An O atom (bonded to 2 In, 1 Ga and 1 Zn; 2.78 Å from the defect) at an O vacancy holding one H (charge -1; as H on metal; the missing O was bonded to 1 In and 3 Zn; nearest metals In at 1.6 Å, In at 1.8 Å, Zn at 2.0 Å, Zn at 3.6 Å and In at 3.9 Å) in a-InGaZnO<sub>4</sub> obtained at a quenching rate of 270 K ps⁻¹ was studied in r2SCAN meta-GGA (remark: not checked against measurements; a learned potential made the glass; metals trap two of the electrons, and in HSE06 such forms are almost never as stable as charge +1; includes a lasting rearrangement of the glass; without the cell's charged background, about 0.2 eV higher per unit of positive charge; with the core hole its sign may differ), where its initial-state O 1s core-level binding energy shift relative to the O average in the defect-free film equals 0.27 eV and its O 1s binding energy shift without final-state effects, relative to the same atom in the absence of the defect equals 0.27 eV.